EAM (force field) predicts that Zr3FeCu (Fmmm, no. 69) (remark: without LO-TO splitting) has a maximum zone-center phonon frequency (no LO-TO splitting) of 309 cm^-1.

MACE-MPA-0 (machine-learned potential) predicts that CuCo3 (P-6m2, no. 187) (remark: without LO-TO splitting) has a maximum zone-center phonon frequency (no LO-TO splitting) of 245 cm^-1.

SevenNet-l3i5 (machine-learned potential) gives Ca2Zr3O8 (C2/m, no. 12) (remark: without LO-TO splitting) a maximum zone-center phonon frequency (no LO-TO splitting) of 615 cm^-1.

SevenNet-l3i5 (machine-learned potential) predicts that Fe4IrCd5 (P4/mmm, no. 123) (remark: without LO-TO splitting) has a maximum zone-center phonon frequency (no LO-TO splitting) of 208 cm^-1.

PET-OMat-S (machine-learned potential) predicts that BeCd4S5 (R3m, no. 160) (remark: without LO-TO splitting) has a maximum zone-center phonon frequency (no LO-TO splitting) of 597 cm^-1.

MACE-MPA-0 (machine-learned potential) predicts that Ba3Ta2CrO9 (P-3m1) (remark: without LO-TO splitting) has a maximum zone-center phonon frequency (no LO-TO splitting) of 634 cm^-1.

GFN1-xTB (tight binding) gives GaAl4BAs6 (P3m1, no. 156) (remark: without LO-TO splitting) a maximum zone-center phonon frequency (no LO-TO splitting) of 579 cm^-1.

PET-OMAD-S (machine-learned potential) gives PbGe3 (P3m1) (remark: without LO-TO splitting) a maximum zone-center phonon frequency (no LO-TO splitting) of 278 cm^-1.

MACE-MPA-0 (machine-learned potential) gives ScRh2Ga4 (R-3m, no. 166) (remark: without LO-TO splitting) a maximum zone-center phonon frequency (no LO-TO splitting) of 248 cm^-1.

r²SCAN+D3(BJ) predicts that CHN (I4mm, no. 107) (4 GPa) (remark: without LO-TO splitting) has a maximum zone-center phonon frequency (no LO-TO splitting) of 3174 cm^-1.

r²SCAN+D3(BJ) predicts that C2H5Cl (P21/c, no. 14) (remark: without LO-TO splitting) has a maximum zone-center phonon frequency (no LO-TO splitting) of 3166 cm^-1.

GGA-PBEsol gives FeCo2Pt5Ni2 (P2/m, no. 10) (remark: without LO-TO splitting) a maximum zone-center phonon frequency (no LO-TO splitting) of 257 cm^-1.

PET-MAD-S 1.6 (machine-learned potential) gives Pb3MgS4 (Pmn21, no. 31) (remark: without LO-TO splitting) a maximum zone-center phonon frequency (no LO-TO splitting) of 276 cm^-1.

SevenNet-l3i5 (machine-learned potential) predicts that VCrC (P-31m) (remark: without LO-TO splitting) has a maximum zone-center phonon frequency (no LO-TO splitting) of 703 cm^-1.

r²SCAN predicts that Pb2MgSTeSe (Cm) (remark: without LO-TO splitting) has a maximum zone-center phonon frequency (no LO-TO splitting) of 250 cm^-1.

MACE-MPA-0 (machine-learned potential) gives CrCu4 (I4/m, no. 87) (remark: without LO-TO splitting) a maximum zone-center phonon frequency (no LO-TO splitting) of 223 cm^-1.